NiSi (MnP-type), (011) twin boundary, P on Ni site, Ni-site substitution, d = 2.7 Å from the GB plane, GB area per solute 0.66 nm² by r2SCAN (remark: not checked against measurements) → E_seg relative to a substitutional site in bulk NiSi (negative if bound) -0.43 eV